Compound, Symmetry, Method, Remark, ΔHf [eV/atom]
monoclinic ordered Ti2Mo0.5W0.5Al3, "C2/m, monoclinic", N12, -, -0.3
Sb3S2, I4/mmm, hybrid DFT (HSE06), doubtful: it includes the strain energy of another functional's geometry, 0.2
rhombohedral In3N7Sc4, "R3m, rhombohedral", DFT-PBEsol, -, -1.1
tetragonal BaF5Y, "P4/mmm, tetragonal", DFT (LDA), doubtful: it includes the strain energy of another functional's geometry, -4.3
rhombohedral LaO6Y3, "R3, rhombohedral", DFT (LDA), doubtful: it includes the strain energy of another functional's geometry, -3.8
tetragonal AlMoRu2, "P4/mmm, tetragonal", DFT (r2SCAN), -, -0.4
rhombohedral As3GaIn3N, "R3m, rhombohedral", DFT (r2SCAN), -, 0.0
orthorhombic AuCu4Sn3, "Pmm2, orthorhombic", DFT (LDA), -, 0.1
tetragonal ordered TlAl0.5Ga0.5S2, "I-42m, tetragonal", DFT (r2SCAN), -, -0.9
tetragonal Sc4Zr, "I4/m, tetragonal", hybrid DFT (HSE06), -, 0.0
Mg3Cd5S8, R3m, AM05, doubtful: it includes the strain energy of another functional's geometry, -0.9
orthorhombic Br4FeNa2, "Cmmm, orthorhombic", WC, doubtful: it includes the strain energy of another functional's geometry, -1.2
cubic AlY3, "Pm-3m, cubic", AM05, -, -0.2
La2AgAl7, P4mm, r2SCAN+rVV10, -, -0.4
LaCoNiGa5, Imm2, hybrid DFT (HSE06), -, -0.5
orthorhombic ordered Mg0.25Zn0.75S0.25Te0.75, "Pmm2, orthorhombic", DFT (r2SCAN), -, -0.8
tetragonal Ac4Br4S3Se, "I-42m, tetragonal", r2SCAN-L, doubtful: it includes the strain energy of another functional's geometry, -2.4
tetragonal CGe13, "I-4m2, tetragonal", r2SCAN+SOC, doubtful: it includes the strain energy of another functional's geometry, 0.2
KRbAsOF5, Imm2, r2SCAN+D4, -, -2.6
trigonal CaFr2I6Zn, "P-3m1, trigonal", PET-MAD-S 1.6 (machine-learned potential), -, -1.6
monoclinic ordered W0.625Mo0.375, "Pm, monoclinic", TPSS, doubtful: it includes the strain energy of another functional's geometry, 0.1
AgGaSTe, Cc, hybrid DFT (HSE06), -, -0.5
Cd2SSe, P3m1, DFT (r2SCAN), -, -0.8
trigonal GeSe3Sn2, "P3m1, trigonal", DFT (r2SCAN), -, -0.3